Crystal & Space group & System & Functional & Remark & Result & experiment \\
\hline
scheelite-type CaMoO$_4$ & - & -1.5% uniaxial strain along [110] & DFT (PBEsol) & - & lowest optical phonon frequency at Γ (imaginary shown as negative) 102.3 cm-1 & - \\
ordered MgS$_{0.5}$Se$_{0.5}$ & R-3m & - & DFT (PBEsol) & without LO-TO splitting & highest Γ-point phonon frequency 345 cm-1 & - \\
Cd$_5$HgTe$_6$ & P31m & - & DFT (PBEsol) & - & directionally averaged hole effective mass (harmonic mean) 0.122 m_0; G$_{VRH}$ 13.69 GPa; polycrystalline Young's modulus (Hill) 36.96 GPa; elastic stiffness constant C$_{11}$ 60.48 GPa; elastic stiffness constant C$_{12}$ 34.28 GPa & - \\
chalcopyrite CuInTe$_2$ & - & -1.5% biaxial strain in the (110) plane & HSE06 hybrid DFT & - & computed electronic band gap 1.03 eV & unstrained CuInTe2 (chalcopyrite, I-42d): band gap = 1.01 eV \\
MnCu$_5$ & Cmmm & - & r²SCAN+rVV10 & - & net spin moment 0.70 μB per atom & - \\
Ca$_2$Pt$_3$Cu & R-3m & - & mBEEF & - & formation energy per atom -0.89 eV per atom & - \\
Li$_2$Ag$_2$TiSe$_4$ & C222 & - & DFT-LDA & - & computed E$_g$^dir 1.277 eV & - \\
LaYMo$_2$N$_6$ & Pm & - & r²SCANh & - & computed electronic band gap 2.22 eV & - \\